Calculations on Sr0.5Ca0.5ZrO3/Ca0.5Pb0.5ZrO3 on KTaO3(001) with a dielectric-dependent hybrid with spin–orbit coupling yield a VBM of Sr₀.₅Ca₀.₅ZrO₃ relative to Ca₀.₅Pb₀.₅ZrO₃ of -1.53 eV, a calculated band gap of Sr₀.₅Ca₀.₅ZrO₃ of 5.98 eV and a calculated band gap of Ca₀.₅Pb₀.₅ZrO₃ of 4.30 eV.
With r²SCAN+rVV10, we obtain for tetragonal LaCuOSe(102)/cubic CuI(110) a separation work of 0.612 J/m², a closest atomic contact across the interface of 1.87 Å and an interface dipole Δ of -0.922 eV.
With r²SCAN+rVV10, we obtain for face-centered cubic Au(111)/monoclinic Lu₂SiO₅(111̄) a closest atomic contact across the interface of 2.25 Å and an interface dipole Δ of 1.17 eV.
Calculations on cubic LaS(100)/cubic Co₂MnSi(110), lattice match 2 with r²SCAN+rVV10 yield a separation work of 1.97 J/m², a closest atomic contact across the interface of 2.74 Å and a work function difference (LaS minus Co₂MnSi) of -2.73 eV.
With r²SCAN+rVV10 with HSE06 band edges, we obtain for cubic GaSb(110) deposited on tetragonal GeO₂(110) a VBM of GaSb relative to GeO₂ of 3.58 eV and a CBM of GaSb relative to GeO₂ of 0.448 eV.
Calculations on F-43m BAs(111)B on P63/mmc MoTe2(0001) with r²SCAN+rVV10 yield a separation work of 0.548 J/m² and a closest atomic contact across the interface of 3.49 Å.
Calculations on monolayer MoSeTe stacked on monolayer PtTeSe with r²SCAN+rVV10 with HSE06 band edges (remark: this method failed a lab check: barrier for holes) yield a VBM of PtTeSe relative to MoSeTe of -0.430 eV.
With r²SCAN+rVV10 with HSE06 band edges, we obtain for hexagonal MnAs(101̄1) deposited on rhombohedral NaLuS₂(0001) (remark: this method failed a lab check: a barrier's change between two metals on one substrate) a Schottky barrier height for electrons of 0.873 eV and a Schottky barrier height for holes of 2.37 eV.
With HSE06 with r²SCAN's spin-orbit shift, we obtain for CdPSe3 on GeI2 a calculated band gap of GeI₂ of 2.66 eV and a calculated band gap of CdPSe₃ of 2.37 eV.
Calculations on rhombohedral Sr₃P₂O₈(011̄5) deposited on trigonal SrZn₂As₂(101̄1) with r²SCAN+rVV10 with HSE06 band edges yield a VBM of Sr₃P₂O₈ relative to SrZn₂As₂ of -4.51 eV and a CBM of Sr₃P₂O₈ relative to SrZn₂As₂ of 1.93 eV.
Calculations on the (112) surface of LiCu3 (I4/mmm) with DFT-r2SCAN yield an E_vac − E_F of 4.02 eV.
With DFT-HSE06, we obtain for tetragonal GaAlP₂ (P4̄m2, tetragonal) a min[E_CB2(k) − E_CB1(k)] for k near the CBM (HSE06, up to 5 eV) of 0.01 eV.
Calculations on cubic HfRu(110)/monoclinic Ta₂O₅(110) with r²SCAN+rVV10 yield a closest atomic contact across the interface of 2.11 Å and an interface dipole Δ of 0.887 eV.
Calculations on I4/m Nb4N5(001) on Fm-3m Cu(111), fit 2 with r²SCAN+rVV10 yield a separation work of 1.82 J/m², a closest atomic contact across the interface of 2.05 Å and a work function difference (Nb₄N₅ minus Cu) of -1.83 eV.
With r²SCAN+rVV10, we obtain for tetragonal NaMgAs(101)/tetragonal Pr₂O₂Te(103), lattice match 2 a separation work of 0.885 J/m², a closest atomic contact across the interface of 1.97 Å and an interface dipole Δ of -0.320 eV.
Calculations on α-Al(111)/trigonal NiTe₂(0001) with r²SCAN+rVV10 yield a separation work of 0.971 J/m², a closest atomic contact across the interface of 2.78 Å and a work function difference (Al minus NiTe₂) of -0.539 eV.
Calculations on orthorhombic CaAg(001)/trigonal Si₃N₄(101̄0) with r²SCAN+rVV10 (remark: this method failed a lab check: work of separation) yield a separation work of 2.72 J/m².
Calculations on tetragonal V₃B₂(110)/trigonal Nd₂O₂Se(011̄1) with r²SCAN+rVV10 yield a closest atomic contact across the interface of 2.04 Å and an interface dipole Δ of 2.07 eV.
Calculations on rhombohedral CaSnF₆(011̄2) deposited on TiO₂(101) (I4₁/amd) with r²SCAN+rVV10 with HSE06 band edges yield a VBM of CaSnF₆ relative to TiO₂ of -2.54 eV and a CBM of CaSnF₆ relative to TiO₂ of 1.84 eV.
Calculations on Ti2AlC on InAs(001) with DFT-r2SCAN yield an areal energy density of the interface of -0.246 J/m².
Calculations on tetragonal ZrH₂(101)/trigonal SrMg₂Bi₂(101̄1) with r²SCAN+rVV10 (remark: this method failed a lab check: work of separation) yield a separation work of 0.853 J/m².
With r²SCAN+rVV10, we obtain for Fm-3m NbN(100) on Fm-3m HfN(100) a separation work of 3.94 J/m², a closest atomic contact across the interface of 2.14 Å and a work function difference (NbN minus HfN) of 1.01 eV.
Calculations on In0.3125Ga0.6875Sb/In0.8125Al0.1875Sb on InAs0.375Sb0.625(001) with HSE06 with spin–orbit coupling (remark: a layer has next to no gap) yield a CBM of In₀.₈₁₂₅Al₀.₁₈₇₅Sb relative to In₀.₃₁₂₅Ga₀.₆₈₇₅Sb of 0.305 eV, a VBM of In₀.₃₁₂₅Ga₀.₆₈₇₅Sb relative to In₀.₈₁₂₅Al₀.₁₈₇₅Sb of 0.109 eV, a calculated band gap of In₀.₃₁₂₅Ga₀.₆₈₇₅Sb of 0.0412 eV and a calculated band gap of In₀.₈₁₂₅Al₀.₁₈₇₅Sb of 0.455 eV.
With r²SCAN+rVV10 with HSE06 band edges, we obtain for Fm-3m NaF(100) on Pm-3m BaSnO3(100) a VBM of NaF relative to BaSnO₃ of -2.62 eV and a CBM of NaF relative to BaSnO₃ of 3.63 eV.